We ran RPA@r2SCAN on Ir2HgGa (P4/mmm, tetragonal) and found that its ΔE relative to the Fm-3m configuration is -137.3 meV per atom.

When K2ZrTaN6 (P4/mmm, tetragonal) (P4/mmm order with 67% unlike pairs) is calculated with rMS-RPBEl (remark: doubtful: it includes the strain energy of another functional's geometry), the ΔE relative to the Fm-3m configuration is 11.53 meV per atom.

When Sr2HgGe (P4/mmm, tetragonal) (P4/mmm order with 33% unlike pairs) is calculated with PET-OMAD-S (machine-learned potential), the ΔE relative to the Fm-3m configuration is 58.48 meV per atom.

When GdAg2In (Pm-3m, cubic) is calculated with DFT (r2SCAN) (remark: doubtful: it includes the strain energy of another functional's geometry), the ΔE relative to the Fm-3m configuration is 160.3 meV per atom.

When ScAgIn2 (P4/mmm, tetragonal) (P4/mmm order with 33% unlike pairs) is calculated with DFT (r2SCAN) (remark: doubtful: the cells may differ in a second way, such as a distortion that only some of them made, so their differences needn't come from the stated change), the ΔE relative to the Fm-3m configuration is -41.87 meV per atom.

We ran GAM on Ir2ZnAl (P4/mmm) and found that its ΔE relative to the Fm-3m configuration is 14.32 meV per atom.

When ZrPt2In (Pm-3m, cubic) is calculated with DFT (PBEsol) (remark: doubtful), the ΔE relative to the Fm-3m configuration is 41.87 meV per atom.

When YPd2Bi (P4/mmm, tetragonal) (P4/mmm order with 67% unlike pairs) is calculated with RPA@r2SCAN, the ΔE relative to the Fm-3m configuration is 104.3 meV per atom.

We ran SCAN on Pd2AuTl (Pm-3m, cubic) (remark: doubtful: it includes the strain energy of another functional's geometry) and found that its ΔE relative to the Fm-3m configuration is 38.83 meV per atom.

When Ba2YAuO6 (P4/mmm) (P4/mmm order with 33% unlike pairs) is calculated with HISS (remark: doubtful: it includes the strain energy of another functional's geometry), the ΔE relative to the Fm-3m configuration is 287.5 meV per atom.

We ran r2SCAN+SOC on HgSnBi2 (P4_2/mmc, tetragonal) (remark: doubtful: it includes the strain energy of another functional's geometry) and found that its ΔE relative to the Fm-3m configuration is 18.08 meV per atom.

We ran RPA@r2SCAN on TiMoCo6 (P4/mmm, tetragonal) (P4/mmm order with 67% unlike pairs) and found that its ΔE relative to the Fm-3m configuration is 4.811 meV per atom.

When TaTiW2 (P4/mmm, tetragonal) is calculated with RPA@r2SCAN, the ΔE relative to the Fm-3m configuration is 19.85 meV per atom.

When TiCo2Ge (P4/mmm, tetragonal) is calculated with PET-OMat-S (machine-learned potential), the ΔE relative to the Fm-3m configuration is 172.1 meV per atom.

When Ba2TiSnO6 (P4/mmm, tetragonal) (P4/mmm order with 33% unlike pairs) is calculated with BLYP+U (remark: doubtful: it includes the strain energy of another functional's geometry), the ΔE relative to the Fm-3m configuration is 8.608 meV per atom.

We ran PBEsol+SOC on Sr2HfNiO6 (P4/mmm, tetragonal) (P4/mmm order with 33% unlike pairs) (remark: doubtful: it includes the strain energy of another functional's geometry) and found that its ΔE relative to the Fm-3m configuration is 62.55 meV per atom.

We ran DFT-LDA on Ca6SnSiO2 (P4/mmm, tetragonal) (P4/mmm order with 33% unlike pairs) (remark: doubtful: it includes the strain energy of another functional's geometry) and found that its ΔE relative to the Fm-3m configuration is -3.373 meV per atom.

When Cs2NaScCl6 (P4/mmm, tetragonal) (P4/mmm order with 67% unlike pairs) is calculated with r2SCANh (remark: doubtful: it includes the strain energy of another functional's geometry), the ΔE relative to the Fm-3m configuration is 41.76 meV per atom.

When Ta2CrFe (P42/mmc) is calculated with WC (remark: doubtful: it includes the strain energy of another functional's geometry), the ΔE relative to the Fm-3m configuration is 10.52 meV per atom.

When Ba2FeNbO6 (P4/mmm) (P4/mmm order with 33% unlike pairs) is calculated with PET-OMat-S (machine-learned potential), the ΔE relative to the Fm-3m configuration is 30.34 meV per atom.

When PtNiAl2 (Pm-3m, cubic) is calculated with DFT (r2SCAN) (remark: doubtful), the ΔE relative to the Fm-3m configuration is 20.86 meV per atom.

We ran DFT (PBEsol) on MgSnF6 (P4/mmm, tetragonal) (P4/mmm order with 33% unlike pairs) and found that its ΔE relative to the Fm-3m configuration is 257.3 meV per atom.

We ran r2SCAN+rVV10 on MnCo2Al (Pm-3m, cubic) (remark: doubtful: it includes the strain energy of another functional's geometry) and found that its ΔE relative to the Fm-3m configuration is 48.19 meV per atom.

When Sr2AgBi (P4/mmm, tetragonal) (P4/mmm order with 33% unlike pairs) is calculated with PET-OMat-S (machine-learned potential), the ΔE relative to the Fm-3m configuration is 85.86 meV per atom.